Simulation summary

With PBEsol+SOC, we obtain for CoNiCuIn [No. 47] a DOS near E_F (about ±0.4 eV) of 1.061 states/eV per atom, a maximum local spin moment of 1.167 μB and a largest magnitude of the atomic orbital moment μ_L of 0.089 μB.
With vdW-DF3-opt2, we obtain for ScHfP2 [No. 12] a DOS near E_F (about ±0.4 eV) of 0.345 states/eV per atom.
With DFT-PBEsol, we obtain for Mg3Pt6CoNi2 [No. 12] a DOS near E_F (about ±0.4 eV) of 0.840 states/eV per atom, a spin polarization around the Fermi energy of -32.00 % and a maximum local spin moment of 1.865 μB.
With rSCAN, we obtain for AgMnCdAlO4 [No. 82] a DOS near E_F (about ±0.4 eV) of 0.285 states/eV per atom, a spin polarization around the Fermi energy of 98.30 % and a maximum local spin moment of 4.432 μB.
Calculations on Ti3CoIr2Al6 [No. 65] (at 15 gigapascals) with vdW-DF yield a DOS near E_F (about ±0.4 eV) of 0.600 states/eV per atom.
Calculations on Zr2Sb [No. 129] with DFT-PBEsol yield a DOS near E_F (about ±0.4 eV) of 0.666 states/eV per atom and a maximum zone-centre vibrational frequency of the computational cell of 270.1 cm-1.
With DFT-PBEsol, we obtain for TiSi5Mo2Ru4 [I4/mmm] a DOS near E_F (about ±0.4 eV) of 0.504 states/eV per atom, a maximum zone-centre vibrational frequency of the computational cell of 406.7 cm-1 and an E_mix (ref. Ti3MoRu2 and Si3MoRu2, both P4/mmm) of -70.68 meV per atom.
Calculations on Ni4CuAgAl6 [C2/m] (on the lattice of Ti4CuAgAl6) with r2SCAN+rVV10 yield a DOS near E_F (about ±0.4 eV) of 0.437 states/eV per atom.
Calculations on Mg3La2Cu [Pmm2] with HSE03 yield a DOS near E_F (about ±0.4 eV) of 0.740 states/eV per atom.
Calculations on La3Cd2Sn2 [No. 71] with DFT-PBEsol yield a DOS near E_F (about ±0.4 eV) of 0.916 states/eV per atom, a Voigt–Reuss–Hill shear modulus of 25.62 GPa, a Hill Young's modulus E_H of 66.32 GPa, a maximum zone-centre vibrational frequency of the computational cell of 185.4 cm-1, a Poisson's ratio (Voigt–Reuss–Hill average) of 0.294 and a polycrystalline P-wave velocity of 3.528 km s⁻¹.
Calculations on VMo3 [Fm-3m] with rSCAN yield a DOS near E_F (about ±0.4 eV) of 0.532 states/eV per atom and an alloy formation energy referenced to the Im-3m phases of molybdenum and vanadium of -103.5 meV per atom.
With DFT-PBEsol, we obtain for Al3Zn5P4 [Cm] a DOS near E_F (about ±0.4 eV) of 0.339 states/eV per atom, a Voigt–Reuss–Hill shear modulus of 34.11 GPa, a Hill Young's modulus E_H of 89.54 GPa, a maximum zone-centre vibrational frequency of the computational cell of 433.2 cm-1, a Poisson's ratio (Voigt–Reuss–Hill average) of 0.312 and a polycrystalline P-wave velocity of 5.202 km s⁻¹.
Calculations on HfCoNiGa [No. 44] with BEEF-vdW yield a DOS near E_F (about ±0.4 eV) of 0.825 states/eV per atom.
Calculations on WCu [No. 2] with DFT-HSE06 yield a DOS near E_F (about ±0.4 eV) of 0.470 states/eV per atom.
Calculations on SrRuO4F [C2/m] (on the lattice of CaRuO4F) with AM05 yield a DOS near E_F (about ±0.4 eV) of 0.509 states/eV per atom, a spin polarization around the Fermi energy of 44.18 % and a maximum local spin moment of 0.507 μB.
With DFT-r2SCAN, we obtain for BaCaAg2Bi2 [C2/m] a DOS near E_F (about ±0.4 eV) of 0.074 states/eV per atom.
Calculations on Ba4ZnAu [No. 123] with DFT-PBEsol yield a DOS near E_F (about ±0.4 eV) of 1.296 states/eV per atom and a maximum zone-centre vibrational frequency of the computational cell of 100.5 cm-1.
With rMS-RPBEl, we obtain for Rh4Cu [No. 87] a DOS near E_F (about ±0.4 eV) of 1.226 states/eV per atom.
With BEEF-vdW, we obtain for Ba4Pd4Te3Se [No. 44] (+3% (010) biaxial strain) a DOS near E_F (about ±0.4 eV) of 0.051 states/eV per atom.
Calculations on FrPtH2 [No. 63] with DFT-r2SCAN yield a DOS near E_F (about ±0.4 eV) of 0.127 states/eV per atom and a maximum zone-centre vibrational frequency of the computational cell of 1672 cm-1.
Calculations on HfCuGa [No. 187] (in the HfAuGa lattice) with DFT (LDA) yield a DOS near E_F (about ±0.4 eV) of 0.559 states/eV per atom.
With DFT-HSE06, we obtain for MgAuGa [No. 216] a DOS near E_F (about ±0.4 eV) of 0.333 states/eV per atom.
Calculations on La4Au3Ge [No. 25] with DFT-HSE06 yield a DOS near E_F (about ±0.4 eV) of 0.730 states/eV per atom.
Calculations on Ba4Mg2PdAuSn4 [Imm2] with DFT-r2SCAN yield a DOS near E_F (about ±0.4 eV) of 0.737 states/eV per atom.
With DFT-r2SCAN, we obtain for CoPt4 [No. 139] a DOS near E_F (about ±0.4 eV) of 1.108 states/eV per atom, a spin polarization around the Fermi energy of -23.39 % and a maximum local spin moment of 2.245 μB.
With DFT-r2SCAN, we obtain for Ti2Ta2Mn [Fmmm] a DOS near E_F (about ±0.4 eV) of 0.960 states/eV per atom and a maximum zone-centre vibrational frequency of the computational cell of 312.2 cm-1.
Calculations on Mg4Mn4SiGe3 [I4mm] with DFT-PBEsol yield a DOS near E_F (about ±0.4 eV) of 0.544 states/eV per atom, a spin polarization around the Fermi energy of -10.80 %, a Voigt–Reuss–Hill shear modulus of 54.36 GPa, a Hill Young's modulus E_H of 136.7 GPa, a maximum zone-centre vibrational frequency of the computational cell of 357.6 cm-1 and a maximum local spin moment of 1.978 μB.
With rVV10, we obtain for CoPdNi4 [No. 10] a DOS near E_F (about ±0.4 eV) of 1.415 states/eV per atom, a spin polarization around the Fermi energy of -68.70 % and a maximum local spin moment of 1.812 μB.
With DFT-PBEsol, we obtain for HfZr2Ru3 [P4/mmm] a DOS near E_F (about ±0.4 eV) of 0.343 states/eV per atom.
Calculations on WAu5 [No. 10] with optB88-vdW yield a DOS near E_F (about ±0.4 eV) of 0.891 states/eV per atom.
Calculations on CoCuPt8 [No. 65] with DFT-PBEsol yield a DOS near E_F (about ±0.4 eV) of 1.403 states/eV per atom, a spin polarization around the Fermi energy of -15.64 %, a Voigt–Reuss–Hill shear modulus of 75.64 GPa, a Hill Young's modulus E_H of 207.2 GPa, a maximum zone-centre vibrational frequency of the computational cell of 234.3 cm-1 and a maximum local spin moment of 1.911 μB.
Calculations on Sb5AsP6 [No. 157] with HSE06+D3(BJ) yield a DOS near E_F (about ±0.4 eV) of 0.136 states/eV per atom and an E_mix (ref. AsP and SbP, both P-3m1) of 5.281 meV per atom.